Computed values

formula; space group; system; method; remark; result
TiSi2 (titanium disilicide); P6222; C40 structure, (11-21)[-12-1-3] shear, all other stress components relaxed; RPBE; -; "Cauchy shear stress at 1.4% shear strain 1.53 GPa; Cauchy shear stress at 3.5% shear strain 3.78 GPa; Cauchy shear stress at 7% shear strain 7.25 GPa; Cauchy shear stress at 10.5% shear strain 9.96 GPa; Cauchy shear stress at 14% shear strain 11.7 GPa; Cauchy shear stress at 17.5% shear strain 12.6 GPa"
ZrSi2 (zirconium disilicide); Cmcm; C49-type, c < a < b, shear on the (010) plane in the [100] direction, all other stresses relaxed; DFT-r2SCAN; -; "Cauchy shear stress at 1.4% shear strain 1.62 GPa; Cauchy shear stress at 3.5% shear strain 4.01 GPa; Cauchy shear stress at 7% shear strain 7.76 GPa; Cauchy shear stress at 10.5% shear strain 11.0 GPa; Cauchy shear stress at 14% shear strain 13.6 GPa; Cauchy shear stress at 17.5% shear strain 15.3 GPa"
ZnSe (zinc selenide); F-43m; shear plane (111), shear direction [11-2], remaining stresses zero; RPBE; -; "Cauchy shear stress at 1.4% shear strain 0.28 GPa; Cauchy shear stress at 3.5% shear strain 0.68 GPa; Cauchy shear stress at 7% shear strain 1.28 GPa; Cauchy shear stress at 10.5% shear strain 1.81 GPa; Cauchy shear stress at 14% shear strain 2.26 GPa; Cauchy shear stress at 17.5% shear strain 2.65 GPa"
TaC (tantalum carbide); Fm-3m; shear plane (111), shear direction [11-2], remaining stresses zero; RPBE; past the first instability in r2SCAN; "Cauchy shear stress at 14% shear strain 30.2 GPa; Cauchy shear stress at 17.5% shear strain 35.6 GPa; Cauchy shear stress at 21% shear strain 39.9 GPa; Cauchy shear stress at 24.5% shear strain 42.4 GPa; Cauchy shear stress at 28% shear strain 44.7 GPa; Cauchy shear stress at 31.5% shear strain 46.8 GPa"
BP (boron phosphide); F-43m; shear plane (111), shear direction [11-2], remaining stresses zero; RPBE; -; "Cauchy shear stress at 21% shear strain 20.8 GPa; Cauchy shear stress at 24.5% shear strain 22.1 GPa; Cauchy shear stress at 28% shear strain 23.2 GPa; Cauchy shear stress at 31.5% shear strain 23.9 GPa; Cauchy shear stress at 35% shear strain 24.6 GPa; Cauchy shear stress at 38.5% shear strain 25.4 GPa"
TiO2; I41/amd; anatase structure, in shear on (001) along [010], other stresses relaxed; DFT-PBEsol; past the first instability in r2SCAN; "Cauchy shear stress at 21% shear strain 6.03 GPa; Cauchy shear stress at 24.5% shear strain 6.62 GPa; Cauchy shear stress at 25.5% shear strain 6.68 GPa; Cauchy shear stress at 28% shear strain 6.44 GPa"
Co (cobalt); P63/mmc; shear plane (10-10), shear direction [0001], remaining stresses zero; RPBE; -; "Cauchy shear stress at 1.4% shear strain 1.27 GPa; Cauchy shear stress at 3.5% shear strain 3.11 GPa; Cauchy shear stress at 5.2% shear strain 4.51 GPa; Cauchy shear stress at 6.1% shear strain 5.10 GPa; Cauchy shear stress at 7% shear strain 5.58 GPa; Cauchy shear stress at 8.8% shear strain 5.80 GPa"
CuI; F-43m; in shear on (111) along [-1-12], other stresses relaxed; DFT-PBEsol; -; "Cauchy shear stress at 21% shear strain 3.17 GPa; Cauchy shear stress at 24.5% shear strain 3.75 GPa; Cauchy shear stress at 28% shear strain 4.27 GPa; Cauchy shear stress at 31.5% shear strain 4.63 GPa; Cauchy shear stress at 32.7% shear strain 4.66 GPa; Cauchy shear stress at 35% shear strain 4.56 GPa"
Be (beryllium); P63/mmc; shear plane (0001), shear direction [1-100], remaining stresses zero; DFT-PBEsol; -; "Cauchy shear stress at 14.9% shear strain 16.7 GPa; Cauchy shear stress at 15.8% shear strain 15.8 GPa; Cauchy shear stress at 17.5% shear strain 12.0 GPa"